Calculated properties

We ran r²SCAN on amorphous Ta0.8Al0.2O2.3 on top of GaN (remark: a learned potential made the glass) and found that its insulator density is 6.375 g/cm³ and its insulator's optical permittivity is 3.744.
When amorphous MgO on SiGe3 is calculated with r²SCAN (remark: a learned potential made the glass; this method failed its lab check), the insulator density is 2.906 g/cm³ and the insulator's optical permittivity is 2.899.
We ran r²SCAN on amorphous Hf0.6Tb0.4O1.8 on top of WSe2 monolayer (remark: a learned potential made the glass; this method failed its lab check) and found that its insulator density is 8.570 g/cm³ and its insulator's optical permittivity is 3.977.
We ran r²SCAN on amorphous Ga0.5Si0.5O1.27N0.32 on 4H-SiC (remark: a learned potential made the glass) and found that its insulator density is 3.398 g/cm³ and its insulator's optical permittivity is 2.878.